Calculations on In4CuPd3La2 (P-4m2) with DFT-PBEsol yield a near-Fermi-level density of states (DOS, window half-width ≈ 0.2 eV) of 0.672 states/eV per atom.